First-principles data

Formula, Space group, Method, Remark, Result
Mg₂Pd₂Sc, P3̄m1, PET-OMAD-S (machine-learned potential), -, lowest zone-centre optic mode frequency (negative when imaginary) 118.8 cm-1
MgYAlSn2, P3m1, HSE03, without LO-TO splitting, highest-frequency Γ mode without LO–TO splitting 257 cm-1